DFT results

Within GW (G₀W₀@PBE), cubic Mg3CTe (No. 221) (+2.4% biaxial strain in (001), no Poisson relaxation) is found to have a computed lowest direct band-gap energy E_dir of 1.102 eV.